Simulation summary

ordered BaAl2Ge1.5Si0.5 in P-4m2, No. 115 / r²SCAN / ρλ product along the least favorable axis: 103 ×10⁻¹⁶ Ω m²